We ran r²SCAN on CuPt-ordered InGaP2 (R3m) and found that its powder SHG coefficient is 51.4 pm/V, its max. d_SHG (all polarizations parallel) is 98.5 pm/V and its Miller's ratio is 0.078 pm/V.